1. Hf3SSe2Te3 in P3m1, +0.8% biaxial strain in the (0001) plane: r2SCAN+rVV10 volume 27.7 Å³/atom
2. rhombohedral NaAlS2 (sodium aluminum sulfide) in R3m: TASK electron effective mass 0.45 m_e
3. rhombohedral NbB3 (niobium boride) in R-3m: DFT-LDA (remark: doubtful: it includes the strain energy of another functional's geometry) formation energy -0.55 eV/atom
4. trigonal AgGaSTe in P3m1: HSE06+D3(BJ) calculated band gap 0.00 eV
5. cubic PuIn3 intermetallic in Pm-3m: GGA-PBEsol (remark: not the ground state) volume 23.9 Å³/atom
6. ScSeTe in P-1: r²SCAN electron effective mass 0.47 m_e
7. Sc3Zn4Si2 in P-62m: HSE calculated band gap 0.00 eV
8. NaLiSn2Cl6 in R3: GGA-PBEsol lattice constant a 7.032 Å, lattice constant c 18.26 Å, density 3.059 g/cm³, mean distance to the nearest neighbour 2.616 Å